Calculated properties

When C14H8N6O4Pb in P21212, #18 is calculated with r2SCAN+rVV10 shifted to the HSE06 gap, the a-axis refractive index at 589 nm is 2.22, the RI at 589 nm (along b) is 2.24 and the nc(589 nm) is 1.76. We ran DFT-r2SCAN on Ca1 Cu1 Ni1 P2 in I-4m2, #119 and found that its average volume of calcium atoms by Bader partitioning is 12.2 Å3, its average volume of nickel atoms by Bader partitioning is 12.6 Å3, its average volume of copper atoms by Bader partitioning is 12.0 Å3 and its average volume of phosphorus atoms by Bader partitioning is 18.2 Å3. When YPt5Al2 in I4/mmm is calculated with DFT-r2SCAN, the atomic volume is 15.8 Å3/atom. When La1 Mg1 Pt1 in Pnma, #62 is calculated with DFT-r2SCAN, the density of states at the Fermi energy including spin-orbit interaction is 0.64 per eV per atom and the E_coh with spin-orbit coupling is 4.51 eV/atom. When Au4 P8 Si1 in I41/a, #88 is calculated with DFT-HSE06, the calculated Eg^dir is 1.58 eV, the bandgap calculated with spin–orbit coupling (SOC) is 1.22 eV and the calculated lowest direct energy gap with spin–orbit effects is 1.56 eV. When Mg4 N1 Sb2 in I4/mmm, #139 is calculated with DFT-r2SCAN, the interband ε2 at 3 eV is 7.4 and the interband ε2 at 5 eV is 14. We ran DFT-r2SCAN on Au2 Sb1 Y1 in I4/mmm, #139 and found that its bare conduction-electron plasma energy Ep is 6.04 eV, its lowest principal unscreened plasma frequency is 5.51 eV, its energy of the lowest-lying plasmon is 13.38 eV, its plasmonic quality factor −ε1/ε2 at 633 nm is 0.33, its total solar absorptance of an opaque surface is 37 % and its visible light transmission (VLT) through a 10 nm film is 23 %. We ran r2SCAN+rVV10 on CuInI4 in I-4 and found that its absolute value of eQV_zz/h at the indium nucleus is 3.68 MHz, its maximum indium nuclear quadrupole resonance (NQR) frequency is 0.613 MHz, its electric field gradient Vzz at I is 50.4 ×10²¹ V/m², its (Vxx − Vyy)/Vzz at the I site is 0.67, its absolute value of eQV_zz/h at the iodine nucleus is 838 MHz and its maximum iodine nuclear quadrupole resonance (NQR) frequency is 234 MHz. We ran r2SCAN+U on Co1 O6 Sr2 Y1 in I4/mmm, #139 and found that its ρ is 5.38 g/cm3. When Ga2 Nb1 V1 in P4/mmm, #123 is calculated with DFT-r2SCAN, the net magnetization is 0.00 μB per atom. When Ag2 Ba6 Zn1 in Immm, #71 is calculated with DFT-r2SCAN, the enthalpy of formation is -0.14 eV/atom. When Cs2 Hg2 I4 Sn1 in I4/mmm, #139 is calculated with r2SCAN+rVV10, the electric field gradient Vzz at I is 24.7 ×10²¹ V/m², the (Vxx − Vyy)/Vzz at the I site is 0.09, the absolute value of eQV_zz/h at the iodine nucleus is 410 MHz and the maximum iodine nuclear quadrupole resonance (NQR) frequency is 123 MHz. We ran DFT-r2SCAN on Ce1 Cu1 S2 in P21/c, #14 and found that its K0 is 74 GPa. When Au1 Ba2 Ge4 Zn3 in P-4m2, #115 is calculated with DFT-r2SCAN, the Ba 5d partial density of states at the Fermi level per eV per Ba atom is 0.26, the Au 5d partial density of states at the Fermi level per eV per Au atom is 0.15, the Zn 3d partial density of states at the Fermi level per eV per Zn atom is 0.013, the Ge 4s partial density of states at the Fermi level per eV per Ge atom is 0.029 and the Ge 4p partial density of states at the Fermi level per eV per Ge atom is 0.47. When Cd1 Cl6 Pb1 Zn1 in P-31c, #163 is calculated with r2SCAN+rVV10, the lead 6s occupation number per atom is 2.0, the occupied Pb 6s band center relative to the valence band maximum is -5.96 eV, the lead 6p occupation number per atom is 1.2, the cadmium 4d occupation number per atom is 10, the occupied Cd 4d band center relative to the valence band maximum is -6.96 eV and the zinc 3d occupation number per atom is 10. When Rb2Nd2HfS6 in C2/m is calculated with r2SCAN+rVV10, the atomic volume is 29.4 Å3/atom.